tetragonal Cu4S3O (I-42m, No. 121); PBEsol+D3; density of electronic states g(E) within roughly 0.2 eV on either side of the Fermi level: 0.421 states/eV per atom
LaHgSbO (P4/nmm); MACE-MPA-0 (machine-learned potential) (remark: without LO-TO splitting); highest phonon wavenumber at q = 0 (without LO–TO splitting): 350 cm^-1
monoclinic LaAlSeS (Pm, No. 6); HSE06; lowest optical-branch frequency at the BZ center (negative for an imaginary mode): 121.3 cm^-1
tetragonal TiRuAl6 (P4/mmm, No. 123); PBEsol; calculated band gap: 0.00 eV